crystal, space group, case, theory, remark, result
trigonal Pt4Se7Te, "P3m1, no. 156", -, LDA, -, DOS near E_F (about ±0.4 eV) 0.305 states/eV per atom
Pb2RuBiO6, P21/c, -, GGA-PBEsol, not the ground state; without LO-TO splitting, highest Γ-point phonon frequency 623 cm⁻¹
L12 Fe3Ge(311), -, 5.4 Å thin film, GGA-PBEsol, -, mean nearest-neighbour (NN) spacing 2.431 Å; slab thickness between the outermost nuclei 4.335 Å; shortest interatomic distance d_min 2.389 Å
tetragonal AlAu(110), "I4/mcm, no. 140", 12.3 Å thin film, MVS, doubtful, DOS near E_F (about ±0.2 eV) 0.279 states/eV per atom
Ti2Ni, Fd-3m, "Pd substituting for Ni, 1 in 8", r²SCAN, -, DOS near E_F (about ±0.4 eV) 1.201 states/eV per atom
tetragonal MoNTa, "P4/nmm, no. 129", "Na replacing Ta (NaTa), 1-in-8 replacement", PET-OMat-S (machine-learned potential), -, ΔE_sub 2.0 eV
Mg2RhNiSb2, Ibam, "(010) surface, 18.6 Å film", r²SCAN, -, mean nearest-neighbour (NN) spacing 2.655 Å; slab thickness between the outermost nuclei 15.72 Å; shortest interatomic distance d_min 2.596 Å
tetragonal Pd3RuSc4, "P4/mmm, no. 123", -, GGA-PBEsol, -, cell volume per atom 17 Å^3/atom
tetragonal InIrY2, "P4/mmm, no. 123", "neutral Y on the Ir site (YIr), supercell of 32 atoms", r²SCAN, -, DOS near E_F (about ±0.4 eV) 0.575 states/eV per atom
SrHfO3, R-3c, "V substituting for Hf, 1 in 6", GGA-PBEsol, -, ΔE_sub 3.5 eV
monoclinic Au5Sc(010), "C2/m, no. 12", 6.1 Å thin film, r²SCAN, -, DOS near E_F (about ±0.2 eV) 0.440 states/eV per atom
monoclinic Ag2Cu3F8(110), "C2/m, no. 12", 15.3 Å thin film, r²SCAN+rVV10, -, net spin moment 0.2 μB per atom
rhombohedral potassium hexafluorobromate (KBrF6), "R-3m, no. 166", "(11-20) facet, 3.8 Å thin film", r²SCAN, -, calculated smallest direct gap 4.057 eV
triclinic CdCsLiO2(010), "P-1, no. 2", 11.2 Å thin film, HSEsol, -, ionization potential (IP) 4.4 eV
tetragonal CuIrMg4, "I422, no. 97", "Ag replacing Mg (AgMg), 1-in-32 replacement", r²SCAN, -, ΔE_sub 0.6 eV
CrTi2MoN4, P3m1, "(11-20) surface, 5.6 Å film", HISS, -, net spin moment 0.2 μB per atom
orthorhombic MgPb2S3(001), "Immm, no. 71", 12.2 Å thin film, r²SCAN, -, EA 3.2 eV
trigonal IScTe, "P3m1, no. 156", "two-dimensional crystal, 1 ML", r²SCAN-L, doubtful, EA 3.6 eV
monoclinic F3In2(010), "C2/m, no. 12", 4.3 Å thin film, r²SCAN, -, surface energy 0.3 J/m²
orthorhombic tungsten triselenide (WSe3), "Cmcm, no. 63", -, BEEF-vdW, -, E_form 0.1 eV per atom
monoclinic iron platinum (FePt), "C2/m, no. 12", "(100) facet, 8.6 Å thin film", vdW-DF2, doubtful: it includes the strain energy of another functional's geometry, surface energy 1.3 J/m²
hexagonal AuHf4N2Zn(11-20), "P-6m2, no. 187", 6.4 Å thin film, GGA-PBEsol, -, vacuum work function 3.4 eV
monoclinic aluminum niobate (AlNbO4), "P2/c, no. 13", "(001) facet, 12.2 Å thin film", HSE06, -, calculated smallest direct gap 4.392 eV
triclinic GeSi2Sn2, "P1, no. 1", "neutral Ge monovacancy (VGe) (next to 1 Si and 3 Sn), 30-atom cell, μ_i = μ_i(pure element)", GGA-PBEsol, doubtful, defect formation enthalpy ΔH_f 1.8 eV